Relaxed structures from a DFT study of the reaction N-SiHCl2* + NH2 → N-SiCl2(NH2)* + H (ligand's substitution by a radical; following N-H* + SiHCl3 → N-SiHCl2* + HCl; the grafted Si is bonded to one NH of the surface) on β-Si3N4(0001) with 6.0 NH2 and 6.0 NH per nm²

They can include metastable forms and reference structures, such as a clean host or a free molecule. Learned potentials proposed many of the starting structures, and made any amorphous part.

A slab (Cl2H46N70Si46), relaxed in r2SCAN+rVV10 with the first 60 atoms held:
164
Lattice="13.1581 0 0 -6.5791 11.3953 0 0 0 27.5" pbc="T T F"
H 10.907 0.976 6
H 6.859 1.361 6
H 1.971 1.461 6
H 4.328 4.775 6
H 0.28 5.159 6
H 8.55 5.26 6
H -2.251 8.573 6
H 6.859 8.958 6
H 1.971 9.058 6
H 4.546 1.866 6.36
H -0.657 2.727 6.36
H 9.268 3.005 6.359
H -2.033 5.664 6.36
H 5.922 6.525 6.36
H 2.69 6.803 6.359
H 4.546 9.463 6.36
H -0.657 10.323 6.36
H -3.89 10.602 6.359
N 8.772 0 7.197
Si 10.487 0.212 7.197
Si 7.731 1.378 7.197
Si 1.52 2.207 7.197
N -0.203 2.392 7.197
N 4.609 2.426 7.197
N 8.752 2.779 7.197
N 2.193 3.798 7.197
Si 3.908 4.011 7.197
Si 1.152 5.177 7.197
Si 8.099 6.006 7.197
N -1.97 6.225 7.197
N 6.376 6.19 7.197
N 2.173 6.577 7.197
N -4.386 7.597 7.197
Si -2.672 7.809 7.197
Si 7.731 8.975 7.197
Si 1.52 9.804 7.197
N -0.203 9.989 7.197
N 4.609 10.023 7.197
N -4.406 10.375 7.197
N 4.386 0 8.649
N 10.985 1.02 8.649
N 1.97 1.372 8.649
N 6.782 1.406 8.649
Si 5.059 1.591 8.649
Si -1.152 2.42 8.649
Si 9.251 3.586 8.649
N -2.193 3.798 8.649
N 4.406 4.818 8.649
N 0.203 5.205 8.649
N 8.549 5.171 8.649
Si -1.52 5.39 8.649
Si 5.427 6.218 8.649
Si 2.672 7.384 8.649
N 4.386 7.597 8.649
N -2.173 8.617 8.649
N 1.97 8.969 8.649
N 6.782 9.003 8.649
Si 5.059 9.188 8.649
Si -1.152 10.017 8.649
Si -3.908 11.183 8.649
Si 10.492 0.202 10.104
Si 7.738 1.391 10.104
Si 1.505 2.207 10.103
N -0.22 2.392 10.095
N 4.619 2.413 10.095
N 8.76 2.792 10.095
N 2.193 3.798 10.131
Si 3.914 3.998 10.102
Si 1.158 5.187 10.101
Si 8.086 6.006 10.104
N -1.963 6.212 10.094
N 6.361 6.191 10.095
N 2.181 6.589 10.093
N -4.386 7.597 10.133
Si -2.665 7.798 10.104
Si 7.739 8.987 10.101
Si 1.504 9.803 10.103
N -0.22 9.987 10.095
N 4.616 10.01 10.094
N -4.399 10.389 10.094
N 2.192 11.393 10.136
Si 2.67 7.397 11.55
N 4.386 0.003 11.646
N 10.988 1.004 11.558
N 1.95 1.376 11.556
N 6.799 1.42 11.559
Si 5.08 1.588 11.558
Si -1.164 2.41 11.557
Si 9.245 3.6 11.559
N -2.194 3.799 11.647
N 4.41 4.802 11.555
N 0.213 5.222 11.554
N 8.529 5.174 11.559
Si -1.508 5.386 11.555
Si 5.417 6.205 11.555
N 4.387 7.597 11.65
N -2.169 8.601 11.559
N 1.945 8.968 11.561
N 6.794 9.015 11.556
Si 5.075 9.184 11.551
Si -1.166 10.008 11.556
Si -3.91 11.201 11.555
N -0.155 2.428 12.936
N 4.567 2.455 12.937
N 8.757 2.72 12.939
N 6.423 6.224 12.937
N -2.024 6.251 12.935
N 2.191 6.505 12.935
N -0.16 10.03 12.937
N 4.559 10.054 12.927
N -4.4 10.321 12.936
Si 10.478 0.236 13.029
Si 7.72 1.365 13.032
Si 1.538 2.207 13.021
Si 3.899 4.022 13.019
Si 1.138 5.15 13.017
Si 8.118 6.007 13.025
Si -2.681 7.826 13.025
Si 7.727 8.961 13.014
Si 1.529 9.82 13.015
N 2.195 3.797 13.179
N 8.769 7.599 13.191
N 2.194 11.392 13.199
H 4.165 1.822 13.628
H 9.505 2.681 13.631
H -0.493 3.103 13.622
H -2.431 5.618 13.623
H 2.982 6.391 13.574
H 6.067 6.875 13.633
H 4.218 9.419 13.64
H -3.641 10.272 13.616
H -0.502 10.706 13.62
H 1.776 7.871 14.147
N 10.924 1.13 14.432
N 6.718 1.297 14.425
N 2.101 1.378 14.426
N 4.33 4.941 14.417
N 0.138 5.097 14.421
N 8.674 5.175 14.43
N -2.239 8.727 14.43
N 1.966 8.854 14.39
N 6.721 8.954 14.439
H 11.903 1.361 14.525
H -0.524 5.852 14.534
H 6.168 9.799 14.533
H 1.803 0.423 14.56
H 6.061 2.042 14.591
H 8.373 4.222 14.571
H 5.31 5.122 14.581
H -1.261 8.941 14.567
H 10.574 0.7 15.281
H 7.163 0.977 15.274
H 2.042 1.91 15.284
H 3.851 4.684 15.269
H 0.655 4.954 15.279
H 8.642 5.708 15.286
H -2.663 8.405 15.289
H 7.275 8.809 15.276
H 4.633 9.12 15.916
Si 2.295 9.078 16.013
N 3.867 9.655 16.31
Cl 1.941 7.25 16.932
Cl 1.066 10.422 16.986
H 4.096 9.958 17.246

A slab (Cl2H46N70Si46), relaxed in r2SCAN+rVV10 with the first 60 atoms held:
164
Lattice="13.1581 0 0 -6.5791 11.3953 0 0 0 27.5" pbc="T T F"
H 10.907 0.976 6
H 6.859 1.361 6
H 1.971 1.461 6
H 4.328 4.775 6
H 0.28 5.159 6
H 8.55 5.26 6
H -2.251 8.573 6
H 6.859 8.958 6
H 1.971 9.058 6
H 4.546 1.866 6.36
H -0.657 2.727 6.36
H 9.268 3.005 6.359
H -2.033 5.664 6.36
H 5.922 6.525 6.36
H 2.69 6.803 6.359
H 4.546 9.463 6.36
H -0.657 10.323 6.36
H -3.89 10.602 6.359
N 8.772 0 7.197
Si 10.487 0.212 7.197
Si 7.731 1.378 7.197
Si 1.52 2.207 7.197
N -0.203 2.392 7.197
N 4.609 2.426 7.197
N 8.752 2.779 7.197
N 2.193 3.798 7.197
Si 3.908 4.011 7.197
Si 1.152 5.177 7.197
Si 8.099 6.006 7.197
N -1.97 6.225 7.197
N 6.376 6.19 7.197
N 2.173 6.577 7.197
N -4.386 7.597 7.197
Si -2.672 7.809 7.197
Si 7.731 8.975 7.197
Si 1.52 9.804 7.197
N -0.203 9.989 7.197
N 4.609 10.023 7.197
N -4.406 10.375 7.197
N 4.386 0 8.649
N 10.985 1.02 8.649
N 1.97 1.372 8.649
N 6.782 1.406 8.649
Si 5.059 1.591 8.649
Si -1.152 2.42 8.649
Si 9.251 3.586 8.649
N -2.193 3.798 8.649
N 4.406 4.818 8.649
N 0.203 5.205 8.649
N 8.549 5.171 8.649
Si -1.52 5.39 8.649
Si 5.427 6.218 8.649
Si 2.672 7.384 8.649
N 4.386 7.597 8.649
N -2.173 8.617 8.649
N 1.97 8.969 8.649
N 6.782 9.003 8.649
Si 5.059 9.188 8.649
Si -1.152 10.017 8.649
Si -3.908 11.183 8.649
Si 10.492 0.201 10.104
Si 7.738 1.39 10.102
Si 1.504 2.208 10.102
N -0.221 2.391 10.097
N 4.617 2.414 10.093
N 8.762 2.791 10.094
N 2.192 3.8 10.131
Si 3.913 3.998 10.101
Si 1.158 5.189 10.102
Si 8.087 6.007 10.102
N -1.962 6.211 10.095
N 6.361 6.19 10.094
N 2.181 6.591 10.094
N -4.385 7.597 10.131
Si -2.664 7.798 10.103
Si 7.739 8.987 10.102
Si 1.504 9.802 10.105
N -0.22 9.988 10.094
N 4.616 10.009 10.097
N -4.399 10.39 10.094
N 2.192 11.392 10.133
N 4.383 0.004 11.641
N 10.986 0.999 11.562
N 1.95 1.379 11.556
N 6.796 1.423 11.554
Si 5.077 1.588 11.554
Si -1.165 2.404 11.56
Si 9.246 3.6 11.557
N -2.193 3.797 11.649
N 4.41 4.801 11.555
N 0.215 5.224 11.557
N 8.532 5.174 11.556
Si -1.507 5.384 11.556
Si 5.419 6.204 11.555
Si 2.674 7.399 11.551
N 4.39 7.597 11.649
N -2.165 8.599 11.557
N 1.941 8.967 11.569
N 6.798 9.016 11.557
Si 5.08 9.184 11.556
Si -1.169 10.011 11.553
Si -3.914 11.203 11.553
N -0.158 2.418 12.94
N 4.563 2.452 12.935
N 8.753 2.725 12.937
N -2.021 6.249 12.937
N 6.424 6.218 12.937
N 2.201 6.508 12.942
N -0.168 10.043 12.935
N 4.561 10.051 12.936
N -4.403 10.325 12.934
Si 10.474 0.229 13.032
Si 7.717 1.369 13.025
Si 1.536 2.207 13.023
Si 3.899 4.02 13.017
Si 1.142 5.152 13.018
Si 8.119 6.007 13.02
Si -2.68 7.824 13.021
Si 7.73 8.963 13.02
Si 1.52 9.826 13.022
N 8.768 0.001 13.189
N 2.194 3.797 13.18
N -4.383 7.597 13.183
H 4.159 1.819 13.624
H 9.502 2.688 13.628
H -0.507 3.074 13.638
H -2.445 5.616 13.615
H 3.005 6.37 13.562
H 6.082 6.896 13.618
H -3.653 10.292 13.622
H -0.505 10.736 13.604
H 4.267 9.416 13.671
H 1.84 7.87 14.098
N 10.907 1.115 14.444
N 6.709 1.3 14.417
N 2.099 1.378 14.43
N 4.326 4.94 14.414
N 0.144 5.11 14.426
N 8.679 5.177 14.427
N -2.233 8.725 14.424
N 1.923 8.859 14.404
N 6.74 8.893 14.428
H -0.542 5.849 14.505
H 1.779 0.432 14.573
H 11.884 1.306 14.608
H 6.054 2.05 14.576
H 8.363 4.229 14.574
H 5.298 5.161 14.569
H -1.264 8.978 14.55
H 6.101 9.647 14.627
H 10.436 0.815 15.287
H 7.162 0.994 15.266
H 2.044 1.919 15.282
H 3.857 4.682 15.271
H 0.665 5.011 15.287
H 8.635 5.717 15.28
H -2.681 8.454 15.287
H 7.2 8.575 15.268
Si 2.205 8.934 16.046
H 0.321 7.649 16.611
Cl 4.157 8.552 16.605
N 1.298 7.742 16.843
Cl 1.882 10.852 16.773
H 1.47 7.537 17.815
